Simulation summary

Task: estimate the r2SCAN+rVV10//rev-vdW-DF2 result for the reaction HCOOH* → CHOH* + O* on Rh(211) precovered with 1.7 hfac per nm² (1.78 nm² cell, hfac: hexafluoroacetylacetonate) (remark: the same calculation in rev-vdW-DF2 missed its lab check on clean surfaces' barriers; the search may have missed a lower arrangement of the layer; the slab's lower magnetic state isn't used).
Answer: energy barrier for the surface reaction from the adsorbed initial state 1.20 eV and Ea of the reverse step, with the products adsorbed apart as the reference 1.04 eV

Q: What does binary-encounter-Bethe (BEB) theory on Hartree-Fock orbitals with an ωB97M-V threshold give for gaseous PbOCl2 (name: dichlorooxolead) (remark: not checked against measurements; too low, as an outer core shell is left out)?
A: The σ_ion (total, electron impact, 12 eV) is 0.215 Å², the σ_ion (total, electron impact, 15 eV) is 1.20 Å², the σ_ion (total, electron impact, 20 eV) is 3.80 Å², the σ_ion (total, electron impact, 30 eV) is 7.29 Å², the σ_ion (total, electron impact, 50 eV) is 10.2 Å² and the σ_ion (total, electron impact, 70 eV) is 10.7 Å².